Calculated properties

According to rev-vdW-DF2, the formation of 2 OH* from H₂O* and O* on the Al-terminated (100) facet of NiAl (remark: this method missed its lab check; no saddle, as the path falls straight to the products) has an energy of the proposed path's top above the separately adsorbed reactants of 0.05 eV. According to RPBE//rev-vdW-DF2, the reaction RhCl(PF3)2* + BH2* → Rh(PF3)2* + BH2Cl* on Rh(211) (remark: a bond is so stretched that an adsorbate may be little more than its pieces; the barrier may be far too high, as the path may not begin at the reactant's lowest pose; the path may not begin at the reactant's pose; no saddle, as the path falls straight to the products) has an energy of the proposed path's top above the separately adsorbed reactants of 0.80 eV. At the r2SCAN+rVV10//rev-vdW-DF2 level, the elementary step N₂H₄* + I* → NH₂NH* + HI* on Hf/N-terminated HfN(100) (remark: the same calculation in rev-vdW-DF2 missed its lab check; freeing the products takes more than this barrier; a lower minimum lies just before the saddle; probably too high; no saddle, and the path may rise further; a reactant or product has no intact minimum) shows an energy of the proposed path's top above the separately adsorbed reactants of 1.82 eV. According to RPBE//rev-vdW-DF2, the reaction CpZrCl3* + AlCl₂* → CpZrCl2* + AlCl₃* on the Al-terminated ZrAl₃(110) surface (D0_23 structure) (remark: no saddle was found on the path) has an energy of the proposed path's top above the separately adsorbed reactants of 0.25 eV.